With DFT-r2SCAN, we obtain for Ta2B2C in #166 a bulk modulus of 328 GPa.
Calculations on MgTiSi2Te6 in #146 with DFT-r2SCAN yield a bulk modulus of 19 GPa.
Calculations on Mg3CdO4 in Pmmm with DFT-r2SCAN yield a bulk modulus of 160 GPa.
Calculations on CaTb2S4 in #122 with DFT-r2SCAN yield a bulk modulus of 74 GPa.